Simulation summary

According to PW91, Al8P4Sb3As (space group R3m) (remark: doubtful: it includes the strain energy of another functional's geometry) has a mixing enthalpy with respect to R3m Al2PAs and R3m Al2PSb of 7.937 meV atom⁻¹.